DFT results

Calculations on aluminum-site vanadium in wurtzite aluminum nitride (charge 0, spin 1, about C3v symmetry, nucleus: V with 4 N at 1.96 to 2.01 Å, part of the defect and with the most spin) with PBEsol on HSE06 geometries (remark: transition-metal guests' couplings missed their lab check; the orbital term is left out, and may be large) yield an isotropic ⁵¹V hyperfine coupling a of -85.3 MHz and an axial ⁵¹V hyperfine coupling b (A∥ = a + 2b) of 13.1 MHz.